Computed values

dielectric-dependent PBE0 gives the Si/amorphous AlYO3 interface (remark: a learned potential made the glass; this method failed its lab check) a computed insulator band gap of 6.418 eV.